Task: estimate the r²SCAN result for the (100) surface plane of Y2MgGa2 (space group P4/mbm).
Answer: specific surface energy 1.33 J/m2

Q: What does r²SCAN give for the (20-1) surface plane of ordered CuGaSe1.5S0.5 (space group C2)?
A: The specific surface energy is 0.49 J/m2.

Q: What does r2SCAN+rVV10 give for the (021) surface plane of Ba6Bi3O (space group Cmc21)?
A: The specific surface energy is 0.47 J/m2.

Task: estimate the r²SCAN result for the (112) surface of SrAg2Au4 (space group I4/mmm).
Answer: specific surface energy 0.85 J/m2

Task: estimate the r²SCAN result for the (122) surface plane of Re3Os13 (space group Amm2).
Answer: specific surface energy 3.24 J/m2

Q: What does r²SCAN give for the (0001) surface plane of ordered Sn0.25Ge0.75O2 (space group P3221)?
A: The specific surface energy is 1.13 J/m2.

Q: What does r²SCAN give for the (11-21) surface of In2TeO6 (space group P321) (remark: may be polar)?
A: The specific surface energy is 1.30 J/m2.

Task: estimate the r2SCAN+rVV10 result for the (11-26) surface plane of CuPt-ordered GaAs0.5P0.5.
Answer: specific surface energy 1.11 J/m2

Task: estimate the r2SCAN+rVV10 result for the (101) surface of In2SbAs (space group I-42d).
Answer: specific surface energy 0.75 J/m2

Task: estimate the r²SCAN result for the (102) surface plane of stannite-type CuZn2InSe4.
Answer: specific surface energy 0.44 J/m2

Task: estimate the r2SCAN+rVV10 result for the (301) surface plane of sillenite-type Bi12AlO20.
Answer: specific surface energy 0.64 J/m2

Q: What does r²SCAN give for the (111) surface plane of Os3Si7 (space group Im-3m)?
A: The specific surface energy is 1.47 J/m2.

Task: estimate the r²SCAN result for the (021) surface plane of Y3Ge4 (space group Cmcm).
Answer: specific surface energy 1.02 J/m2

Task: estimate the r²SCAN result for the (103) surface plane of Sc3RuSi3 (space group Pnma).
Answer: specific surface energy 1.66 J/m2

Q: What does r²SCAN give for the (010) surface plane of Gd7Ir2Se2 (space group Imm2)?
A: The specific surface energy is 0.80 J/m2.

Task: estimate the r²SCAN result for the (110) surface plane of Ca3Ga2Sn2SiO12 (space group I41/acd) (remark: may be polar).
Answer: specific surface energy 1.71 J/m2